DFT results

| crystal | symmetry | theory | formation energy from the elements [eV atom⁻¹] |
|---|---|---|---|
| YPt6Sb | P4/mmm, no. 123 | MACE-MPA-0 (machine-learned potential) | -0.59 |